Task: estimate the r2SCAN+D4 result for a neutral Al vacancy in CaMgAl [C2/m] (36-atom cell, from the pure elements) (remark: doubtful: it includes the strain energy of another functional's geometry).
Answer: defect formation enthalpy ΔHf 1.2 eV

Q: What does HSE06 give for a neutral vacant silicon site (next to 2 Hf, 4 Pt and 2 Si) in HfMoPt₄Si₆ [Pm] (24-atom cell, from the pure elements) (remark: doubtful: it includes the strain energy of another functional's geometry)?
A: The defect formation enthalpy ΔHf is 2.1 eV.

Q: What does GGA-PBEsol give for a neutral Cu-on-Ir antisite (site 2 of 3) in La4Ir3Cu [Pmm2] (32-atom cell, from the pure elements)?
A: The defect formation enthalpy ΔHf is 0.6 eV.

Q: What does PET-OMAD-S (machine-learned potential) give for neutral zirconium on the zinc site in ZrCu₉Zn₂ [C2/m] (36-atom cell, from the pure elements)?
A: The defect formation enthalpy ΔHf is -1.0 eV.

Task: estimate the LDA result for a neutral vacant tellurium site (8-fold site) in Sc₇As₂Te₂ [Imm2] (33-atom cell, from the pure elements) (remark: doubtful: it includes the strain energy of another functional's geometry).
Answer: defect formation enthalpy ΔHf 4.3 eV

Q: What does PET-OMat-S (machine-learned potential) give for a neutral vacant gallium site in MgPd₂Ga [P4/mmm] (32-atom cell, from the pure elements) (remark: doubtful: it relaxed to a cell whose proportions differ from the given one's by over 8%)?
A: The defect formation enthalpy ΔHf is 1.5 eV.

Task: estimate the r2SCAN+rVV10+SOC result for a neutral vacant gold site (site 3 of 3) in Y₂Au₄ZnGa₃ [P-4m2] (30-atom cell, from the pure elements) (remark: doubtful: it includes the strain energy of another functional's geometry).
Answer: defect formation enthalpy ΔHf 1.8 eV

Task: estimate the GGA-PBEsol result for a neutral Ti vacancy (site 1 of 4) in Ti4TaRu3Cu2 [Cm] (30-atom cell, from the pure elements).
Answer: defect formation enthalpy ΔHf 2.7 eV

Task: estimate the PET-OMat-S (machine-learned potential) result for neutral arsenic on the gallium site (next to 1 As and 3 Sb) in In₃Ga₃AsSb₅ [Cm] (36-atom cell, from the pure elements).
Answer: defect formation enthalpy ΔHf 1.1 eV

Q: What does GGA-PBEsol give for a neutral vacant palladium site in RhPd₂Cu₅ [I4/mmm] (32-atom cell, from the pure elements)?
A: The defect formation enthalpy ΔHf is 1.5 eV.

Task: estimate the GGA-PBEsol result for neutral platinum on the boron site in CaPt₃B [P-6m2] (30-atom cell, from the pure elements).
Answer: defect formation enthalpy ΔHf 2.5 eV

Q: What does GGA-PBEsol give for a neutral Zr interstitial in ZrTi2O6 [C2] (36-atom cell, from the pure elements)?
A: The defect formation enthalpy ΔHf is 0.9 eV.

Task: estimate the GGA-PBEsol result for neutral copper on the platinum site in WPt₂Cu [P4/mmm] (32-atom cell, from the pure elements).
Answer: defect formation enthalpy ΔHf 0.9 eV

Task: estimate the r²SCAN result for a neutral native lanthanum interstitial in CaLa₂CSn [P4/mmm] (30-atom cell, from the pure elements).
Answer: defect formation enthalpy ΔHf 3.7 eV

Task: estimate the HSE06 result for a neutral native silver interstitial in Mg₂Au₉Ag [P4/mmm] (48-atom cell, from the pure elements) (remark: doubtful: it includes the strain energy of another functional's geometry).
Answer: defect formation enthalpy ΔHf 3.5 eV

Q: What does r²SCAN give for a neutral vacant sulfur site in Ag₂Ti₂HfS₆ [P-31m] (33-atom cell, from the pure elements)?
A: The defect formation enthalpy ΔHf is 2.8 eV.

Task: estimate the PET-OMat-S (machine-learned potential) result for neutral selenium on the silicon site in Na₂BaSiSe₄ [I-42m] (32-atom cell, from the pure elements).
Answer: defect formation enthalpy ΔHf 2.8 eV

Task: estimate the SevenNet-l3i5 (machine-learned potential) result for a neutral vacant selenium site in a sheet of PtPd₂Te₃Se₃ (36-atom cell, from the pure elements).
Answer: defect formation enthalpy ΔHf 0.6 eV

Q: What does TM give for a neutral vacant silicon site in CaIrCoSi₂ [I-4m2] (25-atom cell, from the pure elements) (remark: doubtful: it includes the strain energy of another functional's geometry)?
A: The defect formation enthalpy ΔHf is 4.1 eV.

Task: estimate the optB88-vdW result for neutral hafnium on the bismuth site in Hf₃Zr₃ZnBi₂ [P31m] (27-atom cell, from the pure elements) (remark: doubtful: it includes the strain energy of another functional's geometry).
Answer: defect formation enthalpy ΔHf 2.2 eV

Q: What does HSE06 give for a neutral Sn vacancy in Cs2BaSn2Te4 [C2/m] (27-atom cell, from the pure elements) (remark: doubtful: it includes the strain energy of another functional's geometry)?
A: The defect formation enthalpy ΔHf is 1.9 eV.

Q: What does vdW-DF3-opt2 give for a neutral vacant silver site in Ba₂AgO₆I [R-3] (40-atom cell, from the pure elements)?
A: The defect formation enthalpy ΔHf is 0.5 eV.

Task: estimate the r²SCAN result for neutral silicon on the platinum site (next to 4 Si) in Sc₃Pt₇Si₄ [P-1] (28-atom cell, from the pure elements).
Answer: defect formation enthalpy ΔHf 2.4 eV

Task: estimate the GGA-PBEsol result for a neutral Mo-on-Co antisite (site 1 of 6) in NbWMo2Co12 [Imm2] (32-atom cell, from the pure elements).
Answer: defect formation enthalpy ΔHf 1.4 eV